formula  system  theory  remark  minimum energy thermochemically required for the reaction at 0 K [eV]
ionizing electron–SnH3(CF3) collision in the gas phase that yields the SnH3 cation, a neutral CF3 fragment and 2 free electrons  -  r2SCAN-D4//ωB97X-D3(BJ)  not checked against measurements  10.34
gas-phase dissociative electron attachment e⁻ + SiMe2(NHSiMe3) → SiMe2 + NHSiMe3⁻  -  PBE0-D3(BJ)//ωB97X-D3(BJ)  not checked against measurements  2.17
gas-phase dissociative ionization e⁻ + SnMeBr2 → SnMeBr⁺ + Br + 2 e⁻  -  B2GP-PLYP-D3(BJ)//ωB97X-D3(BJ)  not checked against measurements  10.38
the gas-phase ion-pair formation e⁻ + WH2F4 → WHF4⁺ + H⁻ + e⁻  -  r2SCAN-D4//ωB97X-D3(BJ)  not checked against measurements  10.25
GeBr + O⁻ channel of DEA to gaseous GeOBr  -  CCSD(T)//ωB97X-D3(BJ)  not checked against measurements  2.72
gas-phase dissociative electron attachment e⁻ + AsH2(OtBu) → AsH(OtBu)⁻ + H  -  ωB97M-V//ωB97X-D3(BJ)  not checked against measurements  1.86
electron-impact ion-pair formation from gas-phase CuCl2 giving CuCl⁺ and Cl⁻  -  r2SCAN-D4//ωB97X-D3(BJ)  not checked against measurements  9.46
gas-phase dissociative ionization e⁻ + GeMe3(SiCl3) → GeMe3 + SiCl3⁺ + 2 e⁻  -  PBE0-D3(BJ)//ωB97X-D3(BJ)  not checked against measurements  11.23
gas-phase dissociative electron attachment e⁻ + GaMe(Me-amd) → GaMe + Me-amd⁻  Me-amd: N,N'-dimethylacetamidinato  PBE0-D3(BJ)//ωB97X-D3(BJ)  not checked against measurements  0.71
gas-phase dissociative ionization e⁻ + Sn(NEtMe) → Sn⁺ + NEtMe + 2 e⁻  -  B2GP-PLYP-D3(BJ)//ωB97X-D3(BJ)  not checked against measurements  9.64
gas-phase dissociative electron attachment e⁻ + Bi(OtBu) → Bi⁻ + OtBu  -  r2SCAN-D4//ωB97X-D3(BJ)  not checked against measurements  1.11
gas-phase dissociative ionization e⁻ + Cu(nacnac)(PH3) → Cu(nacnac)⁺ + PH3 + 2 e⁻  nacnac: N,N'-dimethyl-2,4-pentanediiminato  ωB97M-V//ωB97X-D3(BJ)  not checked against measurements  7.68
gas-phase reaction e + SiFClI2 → SiFClI + I⁺ + 2e  -  PBE0-D3(BJ)//ωB97X-D3(BJ)  not checked against measurements  13.42
gas-phase negative ion formation via e⁻ + CS2 → CS⁻ + S  -  PBE0-D3(BJ)//ωB97X-D3(BJ)  not checked against measurements  4.65
gas-phase dissociative ionization e⁻ + SbH2(iPr) → SbH(iPr) + H⁺ + 2 e⁻  -  r2SCAN-D4//ωB97X-D3(BJ)  not checked against measurements  16.33
gas-phase dissociative electron attachment e⁻ + BiPh → Bi + Ph⁻  -  r2SCAN-D4//ωB97X-D3(BJ)  not checked against measurements  1.28
gas-phase dissociative ionization e⁻ + TiMeF3 → TiMeF2⁺ + F + 2 e⁻  -  CCSD(T)//ωB97X-D3(BJ)  not checked against measurements  14.47
the gas-phase dissociative electron attachment e⁻ + PMe3 → PMe2 + CH3⁻  -  CCSD(T)//ωB97X-D3(BJ)  not checked against measurements  3.05
SiHCl + F⁻ channel of DEA to gaseous SiHFCl  -  CCSD(T)//ωB97X-D3(BJ)  not checked against measurements  1.76
the gas-phase dissociative ionization e⁻ + InCl(OH)2 → InCl(OH) + OH⁺ + 2 e⁻  -  PBE0-D3(BJ)//ωB97X-D3(BJ)  not checked against measurements  16.29
electron-impact ion-pair formation from gas-phase MnOF2 giving MnF2⁺ and O⁻  -  PBE0-D3(BJ)//ωB97X-D3(BJ)  not checked against measurements  12.24
gas-phase reaction e + SiBr3I → SiBr3 + I⁺ + 2e  -  ωB97M-V//ωB97X-D3(BJ)  not checked against measurements  13.26
the gas-phase dissociative electron attachment e⁻ + AlMe2(OMe) → AlMe2⁻ + OCH3  -  PBE0-D3(BJ)//ωB97X-D3(BJ)  not checked against measurements  3.93
reaction FeBr(CO)4(g) + e⁻ → FeBr(CO)3(g) + CO⁺(g) + 2e⁻  -  r2SCAN-D4//ωB97X-D3(BJ)  not checked against measurements; a ground state's spin is unsure  15.18
electron-attachment-induced PF3 loss from gas-phase Co(CO)(NO)(PF3) giving Co(CO)(NO)⁻  -  B2GP-PLYP-D3(BJ)//ωB97X-D3(BJ)  not checked against measurements  0.00
gas-phase ion-pair formation e⁻ + Pd(allyl) → Pd⁺ + allyl⁻ + e⁻  -  ωB97M-V//ωB97X-D3(BJ)  not checked against measurements  9.26
TiF3(NH3) + F⁻ channel of DEA to gaseous TiF4(NH3)  -  PBE0-D3(BJ)//ωB97X-D3(BJ)  not checked against measurements  2.12
gas-phase dissociative electron attachment e⁻ + B(NHMe)3 → B(NHMe)2⁻ + NHMe  -  B2GP-PLYP-D3(BJ)//ωB97X-D3(BJ)  not checked against measurements  4.94
gas-phase dissociative electron attachment e⁻ + HfCp(OH) → HfCp + OH⁻  -  PBE0-D3(BJ)//ωB97X-D3(BJ)  not checked against measurements  4.03
gas-phase dissociative electron attachment e⁻ + YMe2 → YMe + CH3⁻  -  CCSD(T)//ωB97X-D3(BJ)  not checked against measurements  2.19
the gas-phase ion-pair formation e⁻ + Rh(iPr-amd) → Rh⁻ + iPr-amd⁺ (rearranged) + e⁻  iPr-amd: N,N'-diisopropylacetamidinato  B2GP-PLYP-D3(BJ)//ωB97X-D3(BJ)  not checked against measurements; a ground state's spin is unsure; an atom's spin-orbit lowering may be too small  7.56
the gas-phase dissociative electron attachment e⁻ + GaMeCl2 → GaCl2 + CH3⁻  -  ωB97M-V//ωB97X-D3(BJ)  not checked against measurements  3.16